Task: estimate the HSE result for Ag₄S₃O₃ (P1, no. 1) (at 2.5 GPa).
Answer: average volume per atom 16 A^3/atom